Calculated properties

Formula, Symmetry, System, Theory, Remark, Result
B2 TiZn, Pm-3m, "(110) surface, 4.4 Å film", HSE06, -, WF 4.35 eV
ZrCu2P2, P-3m1, -, PET-OMAD-S (machine-learned potential), -, mean atomic volume 15.0 Å3/atom
orthorhombic tin(II) selenide, Pnma, "freestanding sheet, 3 layers", rev-vdW-DF2, -, reciprocal of the direction-averaged inverse hole effective mass 0.203 mₑ
Al2RhRu, P4/mmm, "Rh_{Ru}⁰ defect, 32-atom cell, from the pure elements", PBEsol, -, defect formation energy -1.11 eV
sulvanite-type copper tantalum selenide, -, "Va_{Cu}⁰ defect, 32-atom cell, from the pure elements", LDA, doubtful: it includes the strain energy of another functional's geometry, defect formation energy 1.16 eV
CrLiSSe, R3m, "(11-20) slab, 5.4 Å film", PET-OMat-S (machine-learned potential), -, surface energy per unit area 0.83 J/m^2
NbTiC2, P4/mmm, "(110) slab, 6.6 Å film", r2SCAN, -, surface energy per unit area 1.58 J/m^2
AlFe6AsN2, I-42m, "(100) slab, 7.8 Å film", PBEsol, -, magnetization M 0.95 Bohr magnetons per atom